Calculated properties

[r2SCAN] Li7Sb (space group P-6m2), on the lattice of Mg7Sb: N(E) within ~0.2 eV of EF = 0.263 states/eV per atom
[HSE06] Ga2Au2GdSr (space group No. 164): N(E) within ~0.2 eV of EF = 0.428 states/eV per atom, spin polarisation of the electronic states near the Fermi level = -12.72 %, largest local magnetic moment (spin contribution) = 7.093 Bohr magnetons
[r²SCAN-L] CuGeBi (space group No. 156): N(E) within ~0.2 eV of EF = 0.346 states/eV per atom, average Fermi velocity = 8.416 10⁵ m/s
[OFR2] fluorite-type platinum dialuminide (space group No. 225): N(E) within ~0.2 eV of EF = 0.396 states/eV per atom, average Fermi velocity = 9.855 10⁵ m/s
[LDA] InGeTe2 (space group R-3m): N(E) within ~0.2 eV of EF = 0.421 states/eV per atom, average Fermi velocity = 7.433 10⁵ m/s
[TM] Mg3Hf2Ru (space group P4/mmm): N(E) within ~0.2 eV of EF = 0.867 states/eV per atom
[r2SCAN] SnNiZr2 (space group No. 11): N(E) within ~0.2 eV of EF = 0.823 states/eV per atom
[LDA] AlZnSc2 (space group No. 123), (110) plane strained biaxially by +3%, remaining dimensions unchanged: N(E) within ~0.2 eV of EF = 0.703 states/eV per atom, average Fermi velocity = 3.297 10⁵ m/s